First-principles data

Crystal, Space group, System, Functional, Remark, Result
Nb2N, P-31m, Ga migration by the interstitial mechanism, DFT (r2SCAN), -, Bader charge of Ga in the lowest-energy configuration -1.07 e; μ(Ga) in the lowest-energy state 0 Bohr magnetons; ground-state relaxation volume 18.4 Å^3; d_min(Ga-Nb) in the lowest-energy configuration 2.38 Å; d_min(Ga-N) in the lowest-energy configuration 2.74 Å
iridium monosilicide (IrSi), Pnma, "Ga diffusing by the vacancy mechanism, Si-site species + V_Si pair, cell setting with b < a < c", DFT (r2SCAN), -, net Bader charge of the Ga atom in the transition state 0.67 e; Ga magnetic moment at the saddle point 0 Bohr magnetons; relaxation volume ΔV_rel at the transition state 0.9 Å^3; shortest Ga–Si separation in the transition-state geometry 2.41 Å; shortest Ga–Ir separation in the transition-state geometry 2.44 Å
pristine (010) facet of β-phase Ga2O3, -, "surface Ga atom (bonded to H and 3 O; 0.1 Å above the adsorbate-free surface's top heavy atom) beside reacted H2 (split into H (on Ga) and H (on O)), θ = 0.73 nm⁻²", r²SCAN on r²SCAN+rVV10 geometries, "the surface is metastable, as it has a lower form; other products may be lower", "Q_Bader of Ga (ground state) 1.66 e; Bader charge on Ga in the core-hole state, including the charge of the hole 2.04 e"
titanium monosilicide (TiSi), Pnma, "diffusion of interstitial Ga, b < c < a", DFT (r2SCAN), -, net Bader charge of the Ga atom in the transition state -0.73 e; Ga magnetic moment at the saddle point 0 Bohr magnetons; relaxation volume ΔV_rel at the transition state 24.5 Å^3; shortest Ga–Ti separation in the transition-state geometry 2.23 Å; shortest Ga–Si separation in the transition-state geometry 2.25 Å
an extra Ga atom in amorphous Y2O3, -, "charge +1, mean over cells' lowest sites", DFT (r2SCAN), a learned potential made the glass, Bader partial charge of gallium 0.66 e; M_tot 0.0 Bohr magnetons
interstitial Ga in low-density vitreous SiO2, -, "charge q = +1, average of all cells", DFT (r2SCAN), the glass is a bond-switching model, "Bader atomic charge of Ga at the migration starting point 0.89 e; total magnetization at the starting point of the migration path 0.0 Bohr magnetons; d_min(Ga–X), X = any atom, migration initial state 2.44 Å; strain energy of the glass in the initial state of migration 0.35 eV"
Ru, P63/mmc, "cleavage through a sheet of Ga on Ru sites in the (0001) plane, 3.95 Ga per nm² or 1 per 4 primitive cells of the plane, neutral cell, cut between atomic planes 2.13 Å apart, with Ga in the crystal before cleaving", DFT (r2SCAN), r2SCAN probably overstates the clean faces' magnetism, partial charge on gallium from Bader analysis 0.49 e; d_min(Ga-Ru) 2.675 Å; elongation along the sheet normal -0.02 Å
chlorine-passivated Si0.5Ge0.5(100)-2×1 surface (one Cl on each dimer atom), -, "Ga atom (in C4H10Ga; bonded to 2 C, and to 2 Cl of the surface) of reacted GaEt3 (split into C4H10ClGa (with Cl from the slab, on Cl) and C2H5 (on Ge)), θ = 0.82 nm⁻²", r²SCAN on r²SCAN+rVV10 geometries, one random arrangement of the alloy; other products may be lower, "Q_Bader of Ga (ground state) 1.30 e; Bader charge on Ga in the core-hole state, including the charge of the hole 1.55 e; adsorbate's uptake of Bader electrons in response to core ionisation (overstates the charge transfer) 0.32"
CuAu-type In0.5Ga0.5As, -, "missing Ga atom paired with substitutional S on the As site (VGa–SAs), In and Ga in alternate (001) planes (the real alloy is mostly random), charge -2, atom: Ga with 1 S at 2.35 Å and 3 As at 2.46 to 2.48 Å, 2.4 Å from the defect", DFT (r2SCAN), -, QTAIM atomic charge of Ga in the ground state 0.79 e; Δq_Bader(Ga) relative to the pristine bulk 0.11 e
ordered Hf0.5Zr0.5O2, Pc, "substitutional Ti on the Hf site paired with substitutional Ga on the Hf site (TiHf–GaHf), polar orthorhombic phase, Hf and Zr in alternate (001) planes, charge -1, atom: Ga with 6 O at 1.91 to 2.35 Å, part of the defect", DFT (r2SCAN), -, QTAIM atomic charge of Ga in the ground state 1.97 e
platinum (Pt), Fm-3m, substitutional Ga solute on the Pt site at a coherent (111) twin boundary, DFT (r2SCAN), -, "Q_Bader(Ga), site nearest the fault plane 1.02 e; nearest-neighbour distance of Ga at the site closest to the fault plane 2.756 Å; gallium Bader net charge away from the fault (bulk-like site) 1.03 e; shortest bond length of Ga in the bulk-like region away from the fault 2.744 Å; ΔV_rel at a site remote from the fault plane -1.4 Å^3"
cubic gallium phosphide, -, "substitutional Se on the P site (SeP), defect charge of +1", DFT (r2SCAN), -, "Ga Bader charge (mean of 4 atoms, 2.5 Å from defect centre) 0.82 e; P Bader charge (mean of 11 atoms, 3.9 Å from defect centre) -0.79 e"
wurtzite gallium nitride, P63mc, "Ga interstitial paired with substitutional Ca on the Ga site (Ga_i–Ca_Ga), charge +2, atom: Ga with 4 N at 1.85 to 2.10 Å, 1 Ca at 2.51 Å and 3 Ga at 2.57 to 2.67 Å, part of the defect", DFT (r2SCAN), -, QTAIM atomic charge of Ga in the ground state 1.54 e; Δq_Bader(Ga) relative to the pristine bulk -0.07 e
4H-SiC, P63mc, "As on Si's site next to Ga on Si's site, 4H polytype, charge 0, on the Si site with 4 C at 1.88 to 1.89 Å and the Si site with 4 C at 1.89 to 1.90 Å, atom: Ga with 4 C at 1.99 to 2.01 Å, part of the defect", DFT (r2SCAN), -, QTAIM atomic charge of Ga in the ground state 1.26 e